Compound	Symmetry	Case	Functional	Remark	Result
rhombohedral LaAlO3	R-3c	Al vacancy	HSE	-	metastable trap level E_t − E_v (0/−1) 1.16 eV; metastable trap depth E_c − E_t (0/−1) 4.30 eV; metastable trap level E_t − E_v (−1/−2) 1.27 eV; metastable trap depth E_c − E_t (−1/−2) 4.20 eV; metastable trap level E_t − E_v (−2/−3) 0.87 eV; metastable trap depth E_c − E_t (−2/−3) 4.59 eV
Si2N2O	Cmc21	C on N's site next to O on N's site	r²SCAN	C_N–O_N(0) is lower with its parts further apart; C_N–O_N(-1) is lower with its parts further apart	metastable trap level E_t − E_v (0/−1) 4.88 eV
monoclinic ZrO2	-	N_O–Sr_Zr	HSE	-	metastable trap level E_t − E_v (+4/+3) 0.35 eV; metastable trap depth E_c − E_t (+4/+3) 4.94 eV; metastable trap level E_t − E_v (+2/+1) 2.11 eV; metastable trap depth E_c − E_t (+2/+1) 3.18 eV; metastable trap level E_t − E_v (−1/−2) 2.83 eV; metastable trap depth E_c − E_t (−1/−2) 2.46 eV
β-Ga2O3	C2/m	Zr on Ga's site next to a vacancy of O	r²SCAN	Zr_Ga–v_O(+3) is lower with its parts further apart; Zr_Ga–v_O(+2) is lower with its parts further apart	metastable trap level E_t − E_v (+3/+2) 2.12 eV